Computed values

Task: estimate the PBEsol result for the (11-20) surface of scandium bismuth oxide Sc6BiO12 (R-3) (9.4 Å film).
Answer: density of states within about 0.2 eV of the Fermi level 0.608 states/eV per atom

Task: estimate the TASK result for RhIn4 intermetallic (P4/mmm).
Answer: density of states within about 0.2 eV of the Fermi level 0.460 states/eV per atom